DFT results

Y2N in P-3m1; HSE06; DOS near E_F (about ±0.2 eV) 0.817 states/eV per atom; average v_F 3.065 10⁵ m/s
InMn2AgTe4 in I-42m, +1.5% equibiaxial strain in (001), other strain components zero; PBEsol (remark: without LO-TO splitting); maximum zone-center phonon frequency (no LO-TO splitting) 191 cm⁻¹
InLuKCsCl6 in R3; r2SCAN (remark: without LO-TO splitting); maximum zone-center phonon frequency (no LO-TO splitting) 273 cm⁻¹
ZnMg5S2Se2Te2 in P1; rMS-RPBEl (remark: doubtful: it includes the strain energy of another functional's geometry); enthalpy of mixing ΔH_mix from the Cm end members Zn3SSeTe and Mg3SSeTe 16.87 meV atom⁻¹
TaFePtPd in I-4m2; PBEsol; magnetization M 0.46 Bohr magnetons per atom
La2Ge2S in R-3m; r2SCAN; minimum optical phonon frequency ω_min at the Γ point (imaginary modes negative) 89.42 cm⁻¹
Mo3Ti2Ta in P4/mmm; HSE06; average volume per atom 15.9 A^3/atom
Al4NP3 in Amm2; HLE17; m_h* (harmonic average over directions) 0.407 mₑ
Ti2W4C3Si3 in P3m1; PBEsol; average volume per atom 12.4 A^3/atom
TiTaWC3 in P-6; HSE06; DOS near E_F (about ±0.2 eV) 0.745 states/eV per atom; polycrystalline shear modulus in the Voigt-Reuss-Hill approximation 140.0 GPa; Hill Young's modulus E_H 364.4 GPa; elastic stiffness constant C11 510.3 GPa; elastic stiffness constant C12 208.1 GPa; elastic stiffness constant C13 131.1 GPa
Ti4SiC3 in Pm-3m; PET-MAD-S 1.6 (machine-learned potential); v_t (polycrystal) 5.894 km s⁻¹; Debye temperature from elastic constants 852.2 K
chalcopyrite AgTlSe2 in I-42d; HISS; CBM effective mass 0.05 mₑ